Simulation summary

At the r²SCAN+D3(BJ) level, mercury replacing scandium (site 2 of 4) in rhombohedral Sc₄Sr₃O₉ (space group No. 146) (on 1 of 8 sublattice sites) shows a substitution energy of 10.07 eV.

According to DFT-PBEsol, Cu substituting for Pd (site 2 of 2) in NaPd3Ge2 (space group Imma) (1 in 18) has a substitution energy of 1.10 eV.

According to DFT (LDA), tin replacing aluminum in rhombohedral AlInTe₃ (space group No. 160) (on 1 of 7 sublattice sites) (remark: doubtful: it includes the strain energy of another functional's geometry) has a substitution energy of 0.54 eV.

At the PET-MAD-S 1.6 (machine-learned potential) level, bromine replacing tellurium in trigonal La₃Te₂S (space group No. 164) (on 1 of 8 sublattice sites) shows a substitution energy of 0.43 eV.

According to DFT-HSE06, tellurium replacing antimony in tetragonal SnGa₄Sb₂Se (space group No. 121) (on 1 of 8 sublattice sites) (remark: doubtful: it includes the strain energy of another functional's geometry) has a substitution energy of 0.39 eV.

At the MACE-MPA-0 (machine-learned potential) level, tin replacing arsenic in hexagonal AuLaAs (space group No. 194) (on 1 of 8 sublattice sites) shows a substitution energy of 0.41 eV.

At the DFT-HSE06 level, bismuth replacing germanium (next to 5 Ge, 2 Ta and 3 W) in orthorhombic WTa₂Ge₆ (space group No. 21) (on 1 of 24 sublattice sites) (remark: doubtful: it includes the strain energy of another functional's geometry) shows a substitution energy of 2.54 eV.

At the PET-MAD-S 1.6 (machine-learned potential) level, tellurium replacing arsenic (site 2 of 6) in monoclinic GaIn₆As₆Sb (space group No. 8) (on 1 of 18 sublattice sites) shows a substitution energy of -0.26 eV.